First-principles data

aqueous acid–base equilibrium [Y(OH)3(H2O)4] ⇌ [Y(OH)4(H2O)2]⁻ + H⁺ + H2O / ωB97M-V/C-PCM//B3LYP-D4 with no outer waters and a literature proton hydration energy (remark: the same calculation in ωB97M-V/SMD missed its lab check) / ionisation constant pKa at 25 °C: 10.4
aqueous equilibrium [Cu(C3H2O4)(H2O)2]⁻ ⇌ [Cu(C3H2O4)(OH)]²⁻ + H2O + H⁺, ligand, in any protonation state: malonate / PBE0-D3(BJ)/SMD//B3LYP-D4 with no outer waters and a literature proton hydration energy (remark: the same calculation in ωB97M-V/SMD missed its lab check; the method's mean absolute error on like measurements is 4.1 log units) / ionisation constant pKa at 25 °C: 11.0
reaction [Pd(NO3)(H2O)3]⁺(aq) ⇌ [Pd(NO3)(OH)(H2O)2](aq) + H⁺(aq), ligand, in any protonation state: nitrate / ωB97M-V/SMD//B3LYP-D4 with 12 explicit outer waters (remark: this method missed its lab check; the method's mean absolute error on like measurements is 1.6 log units) / ionisation constant pKa at 25 °C: 5.1 / standard reaction Gibbs energy at 25 °C: 29.1 kJ/mol
reaction [Ga(HO2)(H2O)5]²⁺ ⇌ [Ga(HO2)(OH)(H2O)4]⁺ + H⁺ in aqueous solution, ligand, in any protonation state: peroxide / PBE0-D3(BJ)/SMD//B3LYP-D4 with 12 explicit outer waters (remark: the same calculation in ωB97M-V/SMD missed its lab check; the method's mean absolute error on like measurements is 2.2 log units) / ionisation constant pKa at 25 °C: 4.6
aqueous-phase reaction WO2(H3SiO4)(OH)(H2O)2 → WO3(H3SiO4)⁻ + 2 H2O + H⁺, ligand, in any protonation state: silicate / r2SCAN-D4/SMD//B3LYP-D4 with no outer waters and a literature proton hydration energy (remark: the same calculation in ωB97M-V/SMD missed its lab check; the method's mean absolute error on like measurements is 4.0 log units) / ionisation constant pKa at 25 °C: 2.5
the aqueous equilibrium [FeCl(H2O)5]⁺ ⇌ [FeCl(OH)(H2O)4] + H⁺ / r2SCAN-D4/SMD//B3LYP-D4 with no outer waters and a literature proton hydration energy (remark: the same calculation in ωB97M-V/SMD missed its lab check; the method's mean absolute error on like measurements is 4.0 log units) / ionisation constant pKa at 25 °C: 10.1
aqueous-phase reaction VOCl2(OH)(H2O)2 → VO2Cl2⁻ + 2 H2O + H⁺ / ωB97M-V/SMD//B3LYP-D4 with 12 explicit outer waters plus a DLPNO-CCSD(T) correction found without them (remark: the same calculation in ωB97M-V/SMD missed its lab check; the method's mean absolute error on like measurements is 1.9 log units; a species may have a lower form; a large T1 diagnostic) / ionisation constant pKa at 25 °C: -2.2
ionic dissociation of NH2OH in liquid H2O yielding NH2O⁻ + H⁺, ligand, in any protonation state: hydroxylamine / PBE0-D3(BJ)/SMD//B3LYP-D4 with no outer waters and a literature proton hydration energy (remark: the same calculation in ωB97M-V/SMD missed its lab check; the method's mean absolute error on like measurements is 3.8 log units) / ionisation constant pKa at 25 °C: 27.1
aqueous equilibrium [MoO2(C6H4O2)(OH)(H2O)]⁻ ⇌ [MoO3(C6H4O2)]²⁻ + H2O + H⁺, ligand, in any protonation state: catecholate / PBE0-D3(BJ)/SMD//B3LYP-D4 with no outer waters and a literature proton hydration energy (remark: the same calculation in ωB97M-V/SMD missed its lab check; the method's mean absolute error on like measurements is 4.1 log units) / ionisation constant pKa at 25 °C: 8.4
the aqueous equilibrium [Sb(C2O4)(OH)(H2O)] ⇌ [Sb(C2O4)(OH)2]⁻ + H⁺, ligand, in any protonation state: oxalate / r2SCAN-D4/SMD//B3LYP-D4 with no outer waters and a literature proton hydration energy (remark: the same calculation in ωB97M-V/SMD missed its lab check; the method's mean absolute error on like measurements is 4.0 log units) / ionisation constant pKa at 25 °C: 2.2
the aqueous equilibrium [Cu(HSO4)(H2O)3] ⇌ [Cu(SO4)(H2O)3]⁻ + H⁺, ligand, in any protonation state: sulfate / LC-ωPBE-D3(BJ)/SMD//B3LYP-D4 with no outer waters and a literature proton hydration energy (remark: the same calculation in ωB97M-V/SMD missed its lab check; the method's mean absolute error on like measurements is 4.1 log units) / ionisation constant pKa at 25 °C: 2.1
reaction NH3OH⁺(aq) ⇌ NH2OH(aq) + H⁺(aq), ligand, in any protonation state: hydroxylamine / PBE0-D3(BJ)/SMD//B3LYP-D4 with no outer waters and a literature proton hydration energy (remark: the same calculation in ωB97M-V/SMD missed its lab check; the method's mean absolute error on like measurements is 3.8 log units) / ionisation constant pKa at 25 °C: 2.8
[Sn(HO2)(OH)3(H2O)2] = [Sn(HO2)(OH)4(H2O)]⁻ + H⁺ in aqueous solution, ligand, in any protonation state: peroxide / LC-ωPBE-D3(BJ)/SMD//B3LYP-D4 with no outer waters and a literature proton hydration energy (remark: the same calculation in ωB97M-V/SMD missed its lab check; the method's mean absolute error on like measurements is 4.1 log units) / ionisation constant pKa at 25 °C: 5.6
reaction [VO(OH)(H2O)4]²⁺ ⇌ [VO2(H2O)4]⁺ + H⁺ in aqueous solution / r2SCAN-D4/SMD//B3LYP-D4 with 12 explicit outer waters (remark: the same calculation in ωB97M-V/SMD missed its lab check; the method's mean absolute error on like measurements is 2.6 log units) / ionisation constant pKa at 25 °C: -3.6
reaction [Sc(OH)(H2O)5]²⁺ ⇌ [Sc(OH)2(H2O)4]⁺ + H⁺ in aqueous solution / ωB97M-V/SMD//B3LYP-D4 with 12 explicit outer waters plus a DLPNO-CCSD(T) correction found without them (remark: the same calculation in ωB97M-V/SMD missed its lab check; the method's mean absolute error on like measurements is 1.9 log units) / ionisation constant pKa at 25 °C: 6.8
aqueous deprotonation step [YF4(H2O)3]⁻ → [YF4(OH)(H2O)2]²⁻ + H⁺ / ωB97M-V/SMD//B3LYP-D4 with no outer waters and a literature proton hydration energy (remark: this method missed its lab check; the method's mean absolute error on like measurements is 4.1 log units) / ionisation constant pKa at 25 °C: 14.6 / standard reaction Gibbs energy at 25 °C: 83.2 kJ/mol
[Ta(H3SiO4)(OH)4(H2O)] = [TaO(H3SiO4)(OH)3(H2O)]⁻ + H⁺ in aqueous solution, ligand, in any protonation state: silicate / DLPNO-CCSD(T)/CBS//B3LYP-D4 plus ωB97M-V/SMD solvation with no outer waters and a literature proton hydration energy (remark: the same calculation in ωB97M-V/SMD missed its lab check; the method's mean absolute error on like measurements is 4.4 log units) / ionisation constant pKa at 25 °C: 3.1
reaction [Cr(H2PO4)(H2O)5]²⁺ ⇌ [Cr(HPO4)(H2O)5]⁺ + H⁺ in aqueous solution, ligand, in any protonation state: phosphate / LC-ωPBE-D3(BJ)/SMD//B3LYP-D4 with no outer waters and a literature proton hydration energy (remark: the same calculation in ωB97M-V/SMD missed its lab check; the method's mean absolute error on like measurements is 4.1 log units) / ionisation constant pKa at 25 °C: -1.2
reaction [PbCl(H2O)3]⁺(aq) ⇌ [PbCl(OH)(H2O)2](aq) + H⁺(aq) / ωB97M-V/SMD//B3LYP-D4 with 12 explicit outer waters (remark: this method missed its lab check; the method's mean absolute error on like measurements is 1.6 log units) / ionisation constant pKa at 25 °C: 9.4 / standard reaction Gibbs energy at 25 °C: 53.7 kJ/mol
dissociation of [Mo(NH3)(H2O)5]³⁺ into [Mo(NH3)(OH)(H2O)4]²⁺ and H⁺ in water / r2SCAN-D4/SMD//B3LYP-D4 with no outer waters and a literature proton hydration energy (remark: the same calculation in ωB97M-V/SMD missed its lab check; the method's mean absolute error on like measurements is 4.0 log units) / ionisation constant pKa at 25 °C: -1.2
the aqueous equilibrium [Sr(OH)(H2O)7]⁺ ⇌ [Sr(OH)2(H2O)6] + H⁺ / PBE0-D3(BJ)/SMD//B3LYP-D4 with no outer waters and a literature proton hydration energy (remark: the same calculation in ωB97M-V/SMD missed its lab check; the method's mean absolute error on like measurements is 4.1 log units) / ionisation constant pKa at 25 °C: 18.2
the aqueous equilibrium HSO4⁻ ⇌ SO4²⁻ + H⁺, ligand, in any protonation state: sulfate / PBE0-D3(BJ)/SMD//B3LYP-D4 with no outer waters and a literature proton hydration energy (remark: the same calculation in ωB97M-V/SMD missed its lab check; the method's mean absolute error on like measurements is 3.8 log units) / ionisation constant pKa at 25 °C: 9.0
[CrF3(H2O)3] = [CrF3(OH)(H2O)2]⁻ + H⁺ in aqueous solution / PBE0-D3(BJ)/SMD//B3LYP-D4 with 12 explicit outer waters (remark: the same calculation in ωB97M-V/SMD missed its lab check; the method's mean absolute error on like measurements is 2.2 log units) / ionisation constant pKa at 25 °C: 4.8
[Zn(C6H6O7)(H2O)3] = [Zn(C6H5O7)(H2O)3]⁻ + H⁺ in aqueous solution, ligand, in any protonation state: citrate / r2SCAN-D4/SMD//B3LYP-D4 with no outer waters and a literature proton hydration energy (remark: the same calculation in ωB97M-V/SMD missed its lab check; the method's mean absolute error on like measurements is 4.0 log units) / ionisation constant pKa at 25 °C: 2.3
the aqueous equilibrium [La(NH3)(H2O)7]³⁺ + H2O ⇌ [La(NH3)(OH)(H2O)7]²⁺ + H⁺ / PBE0-D3(BJ)/SMD//B3LYP-D4 with 12 explicit outer waters (remark: the same calculation in ωB97M-V/SMD missed its lab check; the method's mean absolute error on like measurements is 2.2 log units) / ionisation constant pKa at 25 °C: 7.8
[Hf(H3SiO4)(OH)3(H2O)2] = [Hf(H3SiO4)(OH)4(H2O)]⁻ + H⁺ in aqueous solution, ligand, in any protonation state: silicate / LC-ωPBE-D3(BJ)/SMD//B3LYP-D4 with no outer waters and a literature proton hydration energy (remark: the same calculation in ωB97M-V/SMD missed its lab check; the method's mean absolute error on like measurements is 4.1 log units) / ionisation constant pKa at 25 °C: 8.4
aqueous deprotonation step [WOF4(OH)]⁻ → [WO2F4]²⁻ + H⁺ / r2SCAN-D4/SMD//B3LYP-D4 with no outer waters and a literature proton hydration energy (remark: the same calculation in ωB97M-V/SMD missed its lab check; the method's mean absolute error on like measurements is 4.0 log units) / ionisation constant pKa at 25 °C: 3.7
aqueous-phase conversion of [MoO(OH)2(H2O)3]⁺ to [MoO(OH)3(H2O)] with release of H2O and H⁺ / ωB97M-V/SMD//B3LYP-D4 with 12 explicit outer waters (remark: this method missed its lab check; the method's mean absolute error on like measurements is 1.6 log units) / ionisation constant pKa at 25 °C: 2.9 / standard reaction Gibbs energy at 25 °C: 16.4 kJ/mol
reaction [Ru(OH)(H2O)5]⁺(aq) ⇌ [Ru(OH)2(H2O)4](aq) + H⁺(aq) / ωB97M-V/SMD//B3LYP-D4 with 12 explicit outer waters plus a DLPNO-CCSD(T) correction found without them (remark: the same calculation in ωB97M-V/SMD missed its lab check; the method's mean absolute error on like measurements is 1.9 log units) / ionisation constant pKa at 25 °C: 10.8
aqueous-phase conversion of [Cd(OH)(H2O)5]⁺ to [Cd(OH)2(H2O)3] with release of H2O and H⁺ / PBE0-D3(BJ)/SMD//B3LYP-D4 with no outer waters and a literature proton hydration energy (remark: the same calculation in ωB97M-V/SMD missed its lab check; the method's mean absolute error on like measurements is 4.1 log units) / ionisation constant pKa at 25 °C: 11.0
dissociation of [Ru(C3H4N2)(H2O)5]³⁺ into [Ru(C3H4N2)(OH)(H2O)4]²⁺ and H⁺ in water, ligand, in any protonation state: imidazole / PBE0-D3(BJ)/SMD//B3LYP-D4 with 12 explicit outer waters (remark: the same calculation in ωB97M-V/SMD missed its lab check; the method's mean absolute error on like measurements is 2.2 log units) / ionisation constant pKa at 25 °C: -4.3
[NbOCl(OH)2(H2O)2] = [NbOCl(OH)3(H2O)]⁻ + H⁺ in aqueous solution / LC-ωPBE-D3(BJ)/SMD//B3LYP-D4 with no outer waters and a literature proton hydration energy (remark: the same calculation in ωB97M-V/SMD missed its lab check; the method's mean absolute error on like measurements is 4.1 log units) / ionisation constant pKa at 25 °C: 5.6